chalcopyrite CuAlSe₂ by r2SCAN meta-GGA => ρ_calc 4.77 g cm⁻³, ΔE vs. competing phases -44 meV/atom, E_coh 3.89 eV/atom; vs experiment: density 4.7 g/cm³ (chalcopyrite)
VO (space group R3m) by r2SCAN+U => ρ_calc 5.45 g cm⁻³, ΔE vs. competing phases 77 meV/atom; vs experiment: VO (Fm-3m): density 5.758 g/cm³
SrMn2GaGe (space group I4mm) by r2SCAN meta-GGA => ρ_calc 5.49 g cm⁻³, ΔE vs. competing phases 30 meV/atom, E_coh 3.41 eV/atom, N(EF) 0.44 per eV per atom
W₃MoB₄ (space group Amm2) by r2SCAN meta-GGA => ρ_calc 13.87 g cm⁻³, ΔE vs. competing phases 9 meV/atom, E_coh 7.19 eV/atom, N(EF) 0.40 per eV per atom
BaRuO4 (space group I-42m) by r2SCAN meta-GGA => ρ_calc 4.53 g cm⁻³, E_coh 5.05 eV/atom
Dy3Pt8Sb4 (space group P-43m) by DFT (PBE) => ρ_calc 14.02 g cm⁻³, ΔE vs. competing phases 167 meV/atom, N(EF) 0.54 per eV per atom
V₂OSe₂ (space group I4/mmm) by r2SCAN+rVV10 => ρ_calc 5.06 g cm⁻³, ΔE vs. competing phases 75 meV/atom, E_coh 5.12 eV/atom, N(EF) 0.43 per eV per atom
Ba2SmMoO6 (space group Fm-3m) by DFT (PBE) => ρ_calc 6.56 g cm⁻³, ΔE vs. competing phases -1 meV/atom, N(EF) 0.33 per eV per atom
Co2GeO4 (space group Imma) by r2SCAN+U => ρ_calc 6.00 g cm⁻³, ΔE vs. competing phases 274 meV/atom
KSc₂PS₂ (space group R-3m) by r2SCAN+rVV10 => ρ_calc 2.88 g cm⁻³, E_coh 5.08 eV/atom
Th₂Rh₃Si₅ (space group Ibam) by r2SCAN meta-GGA => ρ_calc 8.82 g cm⁻³, ΔE vs. competing phases -49 meV/atom, E_coh 6.19 eV/atom, N(EF) 0.30 per eV per atom
Li₂TcO₃ (space group C2/m) by r2SCAN meta-GGA => ρ_calc 5.10 g cm⁻³